Simulation summary

Crystal  Case  Theory  Remark  Result
the reaction Ir(EtCp)* + O* → Ir(cyclo[C(CH2CH2)CHCHCHCH])* + OH* on Ir(100)  -  rev-vdW-DF2  -  C-H distance in the transition state (breaking bond) 1.40 Å; H-O distance in the transition state (forming bond) 1.32 Å; magnitude of the transition state's imaginary frequency (rigid slab) 1574 cm-1; net Bader charge on the adsorbate in the transition state -0.41 e; zero-point correction to the forward barrier -0.15 eV
the reaction Ru(C2H5)Cp(CO)2* → Ru(C2H4)Cp(CO)2* + H* on Ru(10-15) precovered with 8.9 O per nm²  1.69 nm² cell  rev-vdW-DF2  the layer has a lower arrangement that the search missed; the layer rearranges into a higher form than its reference, and a lower one may exist; the search may have missed a lower arrangement of the layer; further bonds break past the saddle  C-H distance in the transition state (breaking bond) 1.65 Å; magnitude of the transition state's imaginary frequency (rigid slab) 629 cm-1; net Bader charge on the adsorbate in the transition state 0.06 e; zero-point correction to the forward barrier -0.16 eV
reaction Ru(acac)3* → Ru(CH3C(O)CC(CH3)O)(acac)2* + H* on Al-terminated RuAl(100) precovered with 1.9 CH3CH(CH2)CH3 per nm²  1.61 nm² cell, acac: acetylacetonate  rev-vdW-DF2  -  C-H distance in the transition state (breaking bond) 1.69 Å; magnitude of the transition state's imaginary frequency (rigid slab) 1294 cm-1; net Bader charge on the adsorbate in the transition state -3.04 e; zero-point correction to the forward barrier -0.21 eV
CHCHCCHC* dissociation to CHCHCCC* + H* on the CoSi₂(110) surface exposing both Co and Si  -  rev-vdW-DF2  -  C-H distance in the transition state (breaking bond) 1.65 Å; magnitude of the transition state's imaginary frequency (rigid slab) 908 cm-1; net Bader charge on the adsorbate in the transition state -2.75 e; zero-point correction to the forward barrier -0.16 eV
conversion of adsorbed CH₃C(O)₂CHC(CH₂)O and adsorbed oxygen into adsorbed CH₃C(O)₂CHC(CH)O and adsorbed OH on Rh(100)  -  rev-vdW-DF2  -  C-H distance in the transition state (breaking bond) 1.50 Å; H-O distance in the transition state (forming bond) 1.16 Å; magnitude of the transition state's imaginary frequency (rigid slab) 1197 cm-1; net Bader charge on the adsorbate in the transition state -1.90 e; zero-point correction to the forward barrier -0.15 eV
the reaction Mo((CH3)3CN)2Cl2* → Mo(CH3C(CH2)(CH3)N)((CH3)3CN)Cl2* + H* on Mo(110) precovered with 2.3 (CH3)3CN per nm²  1.75 nm² cell  rev-vdW-DF2  -  C-H distance in the transition state (breaking bond) 1.56 Å; magnitude of the transition state's imaginary frequency (rigid slab) 924 cm-1; net Bader charge on the adsorbate in the transition state -2.16 e; zero-point correction to the forward barrier -0.19 eV